Compound & Space group & Theory & Average volume per atom [Å³/atom] \\
\hline
Hf3Sn2 & P4/mbm & r2SCAN+SOC & 22.0 \\